compound  symmetry  system  method  remark  net spin magnetic moment per cell [Bohr magnetons]
Sn2GeSiO8  Cmm2  Bi substituting for Sn (site 1 of 2), 1 in 8  r2SCAN  doubtful  0.969